DFT results

- 4H-SiC(0001), with one OH on each top Si atom, ordered monolayer of the aminosilane C6H17NSi (O-H* + R-SiMe2(NMe2) → O-SiMe2R* + HNMe2, R = ethyl), coverage 2.44 molecules nm⁻², 1 per surface cell: rev-vdW-DF2 (remark: on the hexagonally stacked one of this polytype's two terraces) average number of bonds formed with the substrate 1 per molecule, molecule–substrate bond length d(Si–O) 1.68 Å
- clean gold (111) surface, ordered monolayer of the amine C6H7N (R-NH2 → RNH2*, R = phenyl), coverage 4.58 molecules nm⁻², 2 per surface cell: rev-vdW-DF2 (remark: without the herringbone reconstruction; no molecule is bonded to the surface) average number of bonds formed with the substrate 0.0 per molecule
- bare anatase TiO2(101), ordered monolayer of C6H6O (R-OH → RO* + H*, R = phenyl, H* on a surface anion), 5.17 molecules per nm², 2 per cell: rev-vdW-DF2 average number of bonds formed with the substrate 1 per molecule, average O–Ti bond length (molecule–surface) 1.85 Å
- bare GaN(10-10), ordered monolayer of the phosphonic acid C12H11O3P (R-PO(OH)2 → RPO3H* + H*, R = biphenyl-4-yl, H* on a surface anion), 4.06 molecules per nm², 2 per cell: rev-vdW-DF2 (remark: protons moved, so the layer isn't quite the equation's product) average number of bonds formed with the substrate 1.5 per molecule, average O–Ga bond length (molecule–surface) 1.85 Å
- bare hexagonal La2O3(0001), ordered monolayer of the carboxylic acid C7H6O2 (R-COOH → RCOO* + H*, R = phenyl, H* on a surface anion), 4.99 molecules per nm², 2 per cell: rev-vdW-DF2 (remark: includes a rearrangement of the surface) average number of bonds formed with the substrate 4 per molecule, average O–La bond length (molecule–surface) 2.71 Å
- clean cobalt (0001) surface, ordered monolayer of the carboxylic acid C13H10O2 (R-COOH → RCOO* + ½ H2, R = biphenyl-4-yl), coverage 3.17 molecules nm⁻², 1 per surface cell: rev-vdW-DF2 average number of bonds formed with the substrate 2 per molecule, average O–Co bond length (molecule–surface) 1.96 Å